Computed values

r2SCAN+rVV10 predicts that iron on the manganese site in TiVCrMn (P4mm) (site fraction 1/8) has a substitution energy of -0.1 eV.